First-principles data

Calculations on monoclinic Ta3WC4 [C2/m, monoclinic] ((001) biaxial strain, ε_∥ = +3%, ε_⊥ = 0) with DFT (PBE) yield an electronic density of states near the Fermi level (within about 0.2 eV) of 0.385 states/eV per atom, an E_strain of 45.37 meV atom⁻¹ and an average in-plane stress (tensile positive) of 21.12 GPa.
With DFT (LDA), we obtain for tetragonal MgGe2O3 [P4mm, tetragonal] a cell volume per atom of 14.0 Å3/atom.
Calculations on rhombohedral Au4InBi [R3, rhombohedral] with PET-MAD-S 1.6 (machine-learned potential) (remark: without LO-TO splitting) yield a highest Γ-point phonon frequency of 164 1/cm.
With DFT (PBEsol), we obtain for orthorhombic WTiO4 [Cmmm, orthorhombic] (under 5 GPa) an electronic density of states near the Fermi level (within about 0.2 eV) of 0.570 states/eV per atom.